{"formula": "SiC", "sg": "P6_3mc, hexagonal", "case": "recoiling Si atom, 4H stacking, struck atom on one of the non-equivalent sites with 4 C first neighbours, 0 K cell of 192 atoms, knock-on direction [0.83 -1 0.17 -0.06], tilted 51° from the vector to a bonded neighbour, C atom 3.6 Å ahead along the recoil line and 0.6 Å off it, individual trajectory with 51.4 eV initial kinetic energy", "xc": "r2SCAN molecular dynamics", "E_pot(t = 415.77 fs) − E_pot(perfect crystal) [eV]": 19.11}
{"formula": "Si", "sg": "Fd-3m", "case": "recoiling Si atom, bonded to 4 Si, 144-atom cell at 0 K, kicked along [0.69 1 -0.38], 54° from pointing at a bonded neighbour, on a line that passes 1.2 Å from the Si atom 4.3 Å ahead, one trajectory after a recoil of 11.9 eV", "xc": "RPBE on r2SCAN geometries", "remark": "not checked against measurements", "highest potential energy of any trajectory frame, referenced to the ideal crystal [eV]": 9.65}
{"formula": "Si3N4", "case": "recoiling Si atom, β-Si3N4 lattice, 182 atoms, T = 0 K, one run, 35.7 eV primary knock-on atom with 4 bonds to N, launched about 3° off [10-10] at 51° to the vector to a bonded neighbour, aimed to miss the Si atom 2.8 Å ahead by 1.1 Å", "xc": "PBEsol on r2SCAN geometries", "remark": "not checked against measurements", "highest potential energy of any trajectory frame, referenced to the ideal crystal [eV]": 26.50}
{"formula": "Al2O3", "case": "recoiling Al atom, corundum lattice, primary knock-on atom with 6 bonds to O, 190-atom simulation cell at 0 K, initial velocity along [0.05 0.95 -1 -0.04], 38° off the direction of a bond partner, impact parameter 0.8 Å for the O atom 4.3 Å ahead, one run at a recoil energy of 17.2 eV", "xc": "HSE06 on r2SCAN geometries", "remark": "not checked against measurements", "highest potential energy of any trajectory frame, referenced to the ideal crystal [eV]": 12.04}